Formula  Space group  System  Theory  Result
trigonal BaZrTeO6(11-22) surface  #149  -  r²SCAN  specific surface energy 0.83 J m-2
orthorhombic indium aluminum phosphide InAl2P3  #36  vanadium-for-aluminum substitution  r2SCAN, against HSE06's band edges  E_C − E_D 2.16 eV; acceptor level position above E_v 2.04 eV; trap depth of the deepest defect level, relative to the nearest band edge 0.51 eV
triclinic Bi7As9O24  #1  -  r²SCAN  volumetric mass density 6.49 g/cm3; energy above the lowest-energy combination of other phases 54 meV per atom; cohesive energy per atom 4.03 eV atom⁻¹
tetragonal titanium manganese antimonide Ti3MnSb2  #129  -  r²SCAN  formation enthalpy -0.45 eV atom⁻¹